Calculated properties

We ran GGA-PBE on PbTaCSn [P3m1, trigonal] and found that its D(E) averaged from about 0.2 eV below to about 0.2 eV above E_F is 0.627 states/eV per atom and its mean Fermi velocity ⟨v_F⟩ is 4.382 10⁵ m/s. When ordered Zn0.75Cd0.25 [I4/mmm, tetragonal] is calculated with GGA-PBE, the D(E) averaged from about 0.2 eV below to about 0.2 eV above E_F is 0.351 states/eV per atom and the mean Fermi velocity ⟨v_F⟩ is 13.38 10⁵ m/s.